Calculated properties

| Compound | System | Theory | Remark | Result |
|---|---|---|---|---|
| gaseous SiHFCl2 | name: dichlorofluorosilane | B2GP-PLYP-D3(BJ)//ωB97X-D3(BJ) | not checked against measurements | vertical detachment energy of the anion 2.59 eV |
| wurtzite ZnO with Se on 8.33% of the anion sites | stress-free, Zn48O44Se4 cell, single domain | r2SCAN meta-GGA | not checked against measurements | elastic constant C11 191 GPa; elastic constant C12 113 GPa; elastic constant C13 102 GPa; elastic constant C33 214 GPa; elastic constant C44 37 GPa |
| N2H4 adsorbed on bare NiAl(110) | coverage 1.08 per nm², intact | r2SCAN+rVV10 | - | adsorption-induced deformation energy of the surface 0.08 eV; molecular deformation energy on adsorption 0.13 eV; E_int between the deformed adsorbate and surface -1.39 eV; adsorption energy contribution from nonlocal vdW correlation -0.20 eV; adsorption-induced change in zero-point energy 0.07 eV; maximum harmonic frequency of the adsorbate 3472 1/cm |
| a-SiO2 with a surface OH coverage of 4.1 per nm² | reaction [C11H19O2]* + Hf(NMe2)4 → NMe2* + [C11H19O2]Hf(NMe2)3 (Hf(NMe2)4 = tetrakis(dimethylamido)hafnium) at a full inhibitor layer of 2,2,6,6-tetramethyl-3,5-heptanedione (enol) (bound by Hthd + OH* → C11H19O2* + H2O; 1.4 per nm²), 1.45 nm² cell | r2SCAN+rVV10 | one patch of a glass that a learned potential made; the reference layer relaxed to a lower form; the slab has a lower form | reacting Hf···O separation at the transition state 3.59 Å; reacting N···Si separation at the transition state 2.69 Å; reacting Hf···N separation at the transition state 2.29 Å; reacting O···Si separation at the transition state 1.66 Å |